Calculated properties

Formula  Space group  Case  Method  Remark  Result
WC  P6̄m2, hexagonal  suspended (112̄0)-oriented film, 3.06 nm in thickness,, at 300 K, for charge transport in the [11̄00] direction in a slab of 21 atomic planes  RPBE on rescaled r2SCAN geometries  not checked against measurements; functionals differ widely on its moments  conductance per unit width in the ballistic limit (Fermi energy shifted by -0.2 eV) 13.2 G₀/nm; conductance per unit width in the ballistic limit (Fermi energy shifted by -0.1 eV) 11.7 G₀/nm; conductance per unit width in the ballistic limit (Fermi energy shifted by +0.1 eV) 10.2 G₀/nm; conductance per unit width in the ballistic limit (Fermi energy shifted by +0.2 eV) 10.3 G₀/nm
NiSi  Pnma, orthorhombic  suspended (001)-oriented film, 1.11 nm in thickness,, 16 atomic layers, Si termination top and bottom, bulk-truncated d12(Si–Ni) = 0.59 Å, ordered F adatoms (5.9 nm⁻²) on the top face only, 300 K, I ∥ [100]  RPBE on rescaled r2SCAN geometries  not checked against measurements  conductance per unit width in the ballistic limit (Fermi energy shifted by -0.2 eV) 5.43 G₀/nm; conductance per unit width in the ballistic limit (Fermi energy shifted by -0.1 eV) 5.99 G₀/nm; conductance per unit width in the ballistic limit (Fermi energy shifted by +0.1 eV) 6.62 G₀/nm; conductance per unit width in the ballistic limit (Fermi energy shifted by +0.2 eV) 6.47 G₀/nm
Pd2Al3  P-3m1  free-standing 1.9 nm thick (10-10) film, 16 atomic layers, both faces Al-terminated, 300 K, current along [1-210]  PBEsol on rescaled r2SCAN geometries  not checked against measurements  conductance per unit width in the ballistic limit (Fermi energy shifted by -0.2 eV) 11.9 G₀/nm; conductance per unit width in the ballistic limit (Fermi energy shifted by -0.1 eV) 11.7 G₀/nm; conductance per unit width in the ballistic limit (Fermi energy shifted by +0.1 eV) 11.3 G₀/nm; conductance per unit width in the ballistic limit (Fermi energy shifted by +0.2 eV) 13.3 G₀/nm
TaN  Fm3̄m, cubic  suspended (111)-oriented film, 0.38 nm in thickness,, conduction along [12̄1] at 300 K, 3 layers of atoms, each face ending in tantalum  PBEsol + non-self-consistent spin-orbit coupling on rescaled r2SCAN geometries  not checked against measurements  Sharvin conductance per unit width 5.24 G₀/nm; ballistic conductance per unit area 1.07 ×10¹⁵ S/m²; ballistic conductance per unit area relative to bulk 0.675; conductivity ratio σ/σ_bulk assuming equal, constant relaxation times 0.427
OsSi  Pm-3m  free-standing 3.09 nm thick (100) film, 21 atomic layers, both faces Si-terminated, 300 K, current along [010]  PBEsol + non-self-consistent spin-orbit coupling on rescaled r2SCAN geometries  not checked against measurements; functionals differ widely on its moments; run without spin, though it may be magnetic  Sharvin conductance per unit width 19.1 G₀/nm; ballistic conductance per unit area 0.479 ×10¹⁵ S/m²; ballistic conductance per unit area relative to bulk 1.35; conductivity ratio σ/σ_bulk assuming equal, constant relaxation times 0.807
Au  Fm-3m  free-standing 1.19 nm thick (111) film, 5 atomic layers, with 6.8 N atoms/nm² adsorbed in an ordered layer on the top face, 300 K, current along [10-1]  r2SCAN  not checked against measurements; the adsorbed layer is unstable against desorbing as molecules  conductance per unit width in the ballistic limit (Fermi energy shifted by -0.2 eV) 8.37 G₀/nm; conductance per unit width in the ballistic limit (Fermi energy shifted by -0.1 eV) 8.24 G₀/nm; conductance per unit width in the ballistic limit (Fermi energy shifted by +0.1 eV) 8.13 G₀/nm; conductance per unit width in the ballistic limit (Fermi energy shifted by +0.2 eV) 8.04 G₀/nm
Mo₂N  I4₁/amd, tetragonal  suspended (100)-oriented film, 0.85 nm in thickness,, at 300 K, for charge transport in the [001] direction in a slab of 4 atomic planes  r2SCAN  not checked against measurements  conductance per unit width in the ballistic limit (Fermi energy shifted by -0.2 eV) 4.94 G₀/nm; conductance per unit width in the ballistic limit (Fermi energy shifted by -0.1 eV) 4.26 G₀/nm; conductance per unit width in the ballistic limit (Fermi energy shifted by +0.1 eV) 4.44 G₀/nm; conductance per unit width in the ballistic limit (Fermi energy shifted by +0.2 eV) 5.25 G₀/nm
ScAl  Pm3̄m, cubic  suspended (111)-oriented film, 1.85 nm in thickness,, conduction along [101̄] at 300 K, 19 layers of atoms, each face ending in aluminum  PBEsol on rescaled r2SCAN geometries  not checked against measurements  Sharvin conductance per unit width 5.72 G₀/nm; ballistic conductance per unit area 0.242 ×10¹⁵ S/m²; ballistic conductance per unit area relative to bulk 0.634; conductivity ratio σ/σ_bulk assuming equal, constant relaxation times 0.337
Cu₂Al₃  P3̄m1, trigonal  suspended (112̄0)-oriented film, 0.61 nm in thickness,, at 300 K, for charge transport in the [0001] direction in a slab of 3 atomic planes  PBEsol on rescaled r2SCAN geometries  not checked against measurements  conductance per unit width in the ballistic limit (Fermi energy shifted by -0.2 eV) 4.34 G₀/nm; conductance per unit width in the ballistic limit (Fermi energy shifted by -0.1 eV) 4.40 G₀/nm; conductance per unit width in the ballistic limit (Fermi energy shifted by +0.1 eV) 4.62 G₀/nm; conductance per unit width in the ballistic limit (Fermi energy shifted by +0.2 eV) 5.05 G₀/nm
Os2Al3  I4/mmm  free-standing 1.42 nm thick (001) film, 10 atomic layers, both faces Al-terminated and cut 1.26 Å above the next Os layer, 300 K, current along [110]  r2SCAN  not checked against measurements  Sharvin conductance per unit width 9.21 G₀/nm; ballistic conductance per unit area 0.504 ×10¹⁵ S/m²; ballistic conductance per unit area relative to bulk 0.903; conductivity ratio σ/σ_bulk assuming equal, constant relaxation times 1.08
NbP  I4₁md, tetragonal  suspended (112)-oriented film, 0.66 nm in thickness,, asymmetric slab of 6 atomic layers, ordered O adlayer of 3.4 atoms/nm² on the Nb-terminated top surface, T = 300 K, transport along [11̄0]  PBEsol + non-self-consistent spin-orbit coupling on rescaled r2SCAN geometries  not checked against measurements  Sharvin conductance per unit width 1.97 G₀/nm; ballistic conductance per unit area 0.234 ×10¹⁵ S/m²; ballistic conductance per unit area relative to bulk 3.63; conductivity ratio σ/σ_bulk assuming equal, constant relaxation times 1.34
Al3Ti  I4/mmm  free-standing 1.37 nm thick (112) film, D022 structure, 6 atomic layers, 300 K, current along [1-10]  RPBE on rescaled r2SCAN geometries  not checked against measurements; functionals differ widely on its moments  Sharvin conductance per unit width 6.46 G₀/nm; ballistic conductance per unit area 0.360 ×10¹⁵ S/m²; ballistic conductance per unit area relative to bulk 0.753; conductivity ratio σ/σ_bulk assuming equal, constant relaxation times 0.362
Pt2Al3  P-3m1  free-standing 0.85 nm thick (01-12) film, 12 atomic layers, 300 K, current along [01-1-1]  PBEsol on rescaled r2SCAN geometries  not checked against measurements  Sharvin conductance per unit width 3.61 G₀/nm; ballistic conductance per unit area 0.332 ×10¹⁵ S/m²; ballistic conductance per unit area relative to bulk 0.743; conductivity ratio σ/σ_bulk assuming equal, constant relaxation times 0.397
Al₃Sc  Pm3̄m, cubic  suspended (110)-oriented film, 1.3 nm in thickness,, 9 atomic planes, Al termination on each side, ordered O adsorption on the top surface at 4.2 atoms nm⁻², [11̄0] transport at 300 K  PBEsol on rescaled r2SCAN geometries  not checked against measurements  Sharvin conductance per unit width 6.09 G₀/nm; ballistic conductance per unit area 0.364 ×10¹⁵ S/m²; ballistic conductance per unit area relative to bulk 0.632; conductivity ratio σ/σ_bulk assuming equal, constant relaxation times 0.291; ballistic conductance normalized to the clean-film value in the same crystallographic direction 0.837
Pt  Fm-3m  free-standing 1.13 nm thick (111) film, 5 atomic layers, with 7.5 F atoms/nm² adsorbed in an ordered layer on the top face, 300 K, current along [10-1]  PBEsol  not checked against measurements  conductance per unit width in the ballistic limit (Fermi energy shifted by -0.2 eV) 22.5 G₀/nm; conductance per unit width in the ballistic limit (Fermi energy shifted by -0.1 eV) 22.9 G₀/nm; conductance per unit width in the ballistic limit (Fermi energy shifted by +0.1 eV) 17.6 G₀/nm; conductance per unit width in the ballistic limit (Fermi energy shifted by +0.2 eV) 15.1 G₀/nm
NbAs  I4₁md, tetragonal  suspended (112)-oriented film, 1.13 nm in thickness,, asymmetric slab of 10 atomic layers, ordered O adlayer of 3.2 atoms/nm² on the Nb-terminated top surface, T = 300 K, transport along [111̄]  r2SCAN  not checked against measurements; magnetic here, unlike the bulk, perhaps spuriously; functionals differ widely on its moments; very sensitive to the Fermi level  conductance per unit width in the ballistic limit (Fermi energy shifted by -0.2 eV) 1.97 G₀/nm; conductance per unit width in the ballistic limit (Fermi energy shifted by -0.1 eV) 1.15 G₀/nm; conductance per unit width in the ballistic limit (Fermi energy shifted by +0.1 eV) 1.28 G₀/nm; conductance per unit width in the ballistic limit (Fermi energy shifted by +0.2 eV) 2.04 G₀/nm
Nb  Im3̄m, cubic  suspended (110)-oriented film, 0.7 nm in thickness,, 3 atomic planes, ordered array of 6.4 O adatoms per nm² on the upper surface, at 300 K, current flow in the [11̄1̄] direction  r2SCAN  not checked against measurements  conductance per unit width in the ballistic limit (Fermi energy shifted by -0.2 eV) 8.25 G₀/nm; conductance per unit width in the ballistic limit (Fermi energy shifted by -0.1 eV) 8.49 G₀/nm; conductance per unit width in the ballistic limit (Fermi energy shifted by +0.1 eV) 7.98 G₀/nm; conductance per unit width in the ballistic limit (Fermi energy shifted by +0.2 eV) 8.18 G₀/nm
PtSi  Pnma, orthorhombic  suspended (001)-oriented film, 1.79 nm in thickness,, 24-atomic-layer slab, both surfaces Si-terminated, unrelaxed spacing of 0.66 Å to the subsurface Pt layer, T = 300 K, transport along [010]  PBEsol + non-self-consistent spin-orbit coupling on rescaled r2SCAN geometries  not checked against measurements  Sharvin conductance per unit width 10.1 G₀/nm; ballistic conductance per unit area 0.439 ×10¹⁵ S/m²; ballistic conductance per unit area relative to bulk 1.08; conductivity ratio σ/σ_bulk assuming equal, constant relaxation times 0.918
OsAl  Pm3̄m, cubic  suspended (100)-oriented film, 0.45 nm in thickness,, conduction along [010] at 300 K, 3 layers of atoms, each face ending in aluminum  r2SCAN  not checked against measurements; the relaxation wasn't fully converged; magnetic here, unlike the bulk, perhaps spuriously  Sharvin conductance per unit width 3.68 G₀/nm; ballistic conductance per unit area 0.635 ×10¹⁵ S/m²; ballistic conductance per unit area relative to bulk 0.505; conductivity ratio σ/σ_bulk assuming equal, constant relaxation times 0.326; relative contribution of the majority spin channel to the total ballistic conductance 70 %
TaC  Fm3̄m, cubic  suspended (100)-oriented film, 0.67 nm in thickness,, at 300 K, for charge transport in the [001] direction in a slab of 3 atomic planes  PBEsol + non-self-consistent spin-orbit coupling on rescaled r2SCAN geometries  not checked against measurements  Sharvin conductance per unit width 7.59 G₀/nm; ballistic conductance per unit area 0.882 ×10¹⁵ S/m²; ballistic conductance per unit area relative to bulk 0.931; conductivity ratio σ/σ_bulk assuming equal, constant relaxation times 0.712
MoP  P-6m2  free-standing 3.02 nm thick (0001) film, 19 atomic layers, both faces Mo-terminated, with 5.5 N atoms/nm² adsorbed in an ordered layer on the top face, 300 K, current along [11-20]  RPBE on rescaled r2SCAN geometries  not checked against measurements  Sharvin conductance per unit width 20.3 G₀/nm; ballistic conductance per unit area 0.518 ×10¹⁵ S/m²; ballistic conductance per unit area relative to bulk 0.857; conductivity ratio σ/σ_bulk assuming equal, constant relaxation times 0.570; ballistic conductance normalized to the clean-film value in the same crystallographic direction 0.871
AuAl₂  Fm3̄m, cubic  suspended (100)-oriented film, 0.5 nm in thickness,, conduction along [001] at 300 K, 3 layers of atoms, each face ending in aluminum  RPBE on rescaled r2SCAN geometries  not checked against measurements  Sharvin conductance per unit width 6.60 G₀/nm; ballistic conductance per unit area 1.01 ×10¹⁵ S/m²; ballistic conductance per unit area relative to bulk 1.39; conductivity ratio σ/σ_bulk assuming equal, constant relaxation times 1.19
Al₂Sc  Fd3̄m, cubic  suspended (100)-oriented film, 0.5 nm in thickness,, 5 layers, Al on both surfaces, 300 K, current ∥ less conductive in-plane <110>  RPBE on rescaled r2SCAN geometries  not checked against measurements  Sharvin conductance per unit width 2.83 G₀/nm; ballistic conductance per unit area 0.430 ×10¹⁵ S/m²; ballistic conductance per unit area relative to bulk 0.807; conductivity ratio σ/σ_bulk assuming equal, constant relaxation times 0.931
TiSi₂  Cmcm, orthorhombic  suspended (110)-oriented film, 1.82 nm in thickness,, [001] transport at 300 K, 32-atomic-layer slab with two Si-terminated surfaces, each cleaved 0.40 Å above the underlying Si layer  r2SCAN  not checked against measurements  Sharvin conductance per unit width 6.49 G₀/nm; ballistic conductance per unit area 0.276 ×10¹⁵ S/m²; ballistic conductance per unit area relative to bulk 0.737; conductivity ratio σ/σ_bulk assuming equal, constant relaxation times 0.400
PtAl  P2₁3, cubic  suspended (100)-oriented film, 0.73 nm in thickness,, 6 atomic layers, Al/Pt termination on both surfaces, each cut 0.92 Å above the next Al/Pt layer, ordered Cl adlayer on the top surface at 4.2 atoms/nm², T = 300 K, transport along the higher-conductance in-plane <100> direction  PBEsol + non-self-consistent spin-orbit coupling on rescaled r2SCAN geometries  not checked against measurements  Sharvin conductance per unit width 3.43 G₀/nm; ballistic conductance per unit area 0.364 ×10¹⁵ S/m²; ballistic conductance per unit area relative to bulk 1.84; conductivity ratio σ/σ_bulk assuming equal, constant relaxation times 1.76; ballistic conductance normalized to the clean-film value in the same crystallographic direction 0.837
Pd₂Si  P6̄2m, hexagonal  suspended (101̄0)-oriented film, 1.68 nm in thickness,, 21-atomic-layer slab, both surfaces Pd-terminated, unrelaxed spacing of 0.34 Å to the subsurface Si layer, T = 300 K, transport along [12̄10]  PBEsol on rescaled r2SCAN geometries  not checked against measurements  conductance per unit width in the ballistic limit (Fermi energy shifted by -0.2 eV) 7.80 G₀/nm; conductance per unit width in the ballistic limit (Fermi energy shifted by -0.1 eV) 6.18 G₀/nm; conductance per unit width in the ballistic limit (Fermi energy shifted by +0.1 eV) 5.90 G₀/nm; conductance per unit width in the ballistic limit (Fermi energy shifted by +0.2 eV) 6.46 G₀/nm
Os  P6₃/mmc, hexagonal  suspended (0001)-oriented film, 1.08 nm in thickness,, 5 atomic planes, ordered array of 7.7 H adatoms per nm² on the upper surface, at 300 K, current flow in the [11̄00] direction  PBEsol on rescaled r2SCAN geometries  not checked against measurements  Sharvin conductance per unit width 20.2 G₀/nm; ballistic conductance per unit area 1.45 ×10¹⁵ S/m²; ballistic conductance per unit area relative to bulk 1.28; conductivity ratio σ/σ_bulk assuming equal, constant relaxation times 0.906; ballistic conductance normalized to the clean-film value in the same crystallographic direction 0.918
Re  P6₃/mmc, hexagonal  suspended (0001)-oriented film, 0.22 nm in thickness,, 1 atom thick, at 300 K, current in the [112̄0] direction  RPBE on rescaled r2SCAN geometries  not checked against measurements; the relaxation wasn't fully converged  Sharvin conductance per unit width 9.39 G₀/nm; ballistic conductance per unit area 3.23 ×10¹⁵ S/m²; ballistic conductance per unit area relative to bulk 2.94; conductivity ratio σ/σ_bulk assuming equal, constant relaxation times 4.45; relative contribution of the majority spin channel to the total ballistic conductance 46 %
Ta₂N  P3̄m1, trigonal  suspended (011̄1)-oriented film, 0.7 nm in thickness,, 9-atomic-layer slab, both surfaces Ta-terminated, unrelaxed spacing of 0.18 Å to the subsurface N layer, T = 300 K, transport along [21̄1̄0]  PBEsol + non-self-consistent spin-orbit coupling on rescaled r2SCAN geometries  not checked against measurements  Sharvin conductance per unit width 3.94 G₀/nm; ballistic conductance per unit area 0.437 ×10¹⁵ S/m²; ballistic conductance per unit area relative to bulk 0.667; conductivity ratio σ/σ_bulk assuming equal, constant relaxation times 0.460
W  Im-3m  free-standing 1.12 nm thick (110) film, 5 atomic layers, with 7 Cl atoms/nm² adsorbed in an ordered layer on the top face, 300 K, current along [001]  RPBE on rescaled r2SCAN geometries  not checked against measurements; the adsorbed atoms are so close that they probably repel and overlap  Sharvin conductance per unit width 11.6 G₀/nm; ballistic conductance per unit area 0.796 ×10¹⁵ S/m²; ballistic conductance per unit area relative to bulk 0.884; conductivity ratio σ/σ_bulk assuming equal, constant relaxation times 0.603; ballistic conductance normalized to the clean-film value in the same crystallographic direction 0.663
Mo  Im3̄m, cubic  suspended (111)-oriented film, 1.18 nm in thickness,, 13 atomic planes, ordered array of 5.8 Cl adatoms per nm² on the upper surface, at 300 K, current flow in the [12̄1] direction  r2SCAN  not checked against measurements  conductance per unit width in the ballistic limit (Fermi energy shifted by -0.2 eV) 6.55 G₀/nm; conductance per unit width in the ballistic limit (Fermi energy shifted by -0.1 eV) 6.15 G₀/nm; conductance per unit width in the ballistic limit (Fermi energy shifted by +0.1 eV) 6.65 G₀/nm; conductance per unit width in the ballistic limit (Fermi energy shifted by +0.2 eV) 4.89 G₀/nm
HfN  Fm3̄m, cubic  suspended (111)-oriented film, 1.69 nm in thickness,, conduction along [101̄] at 300 K, 13 layers of atoms, each face ending in hafnium  PBEsol on rescaled r2SCAN geometries  not checked against measurements; functionals differ widely on its moments  Sharvin conductance per unit width 18.0 G₀/nm; ballistic conductance per unit area 0.828 ×10¹⁵ S/m²; ballistic conductance per unit area relative to bulk 0.708; conductivity ratio σ/σ_bulk assuming equal, constant relaxation times 0.330